We ran r2SCAN meta-GGA on an Al substitutional on Sn complexed with a Ga substitutional on Sn (Al_Sn–Ga_Sn) in rutile SnO2 (P4_2/mnm, no. 136) and found that its lowest total energy found for defects 4.76 Å apart minus that of the nearest pair in the -2 charge state is -0.17 eV.

When a maricite-type AgMgVO4(110) slab (O-terminated, with O beneath, from the bulk band edges) is calculated with r2SCAN meta-GGA, the electron affinity χ is 4.41 eV.

We ran r²SCAN+rVV10 with HSE06 band edges on a missing Rb atom (v_Rb) in RbSbS2 (P-1, no. 2) (site 2i at 0.21 0.89 0.08, in the growth that favours it most) and found that its formation energy with the Fermi level at midgap is 0.31 eV.

We ran r²SCAN+rVV10 with HSE06 band edges on a N substitutional on Se (N_Se) in chalcostibite-type CuSbSe2 (site 4c at 0.12 0.25 0.32) and found that its charge-state transition level (0/-) referenced to the VBM is 0.02 eV and its charge-state transition level (0/-) under the CBM is 1.18 eV.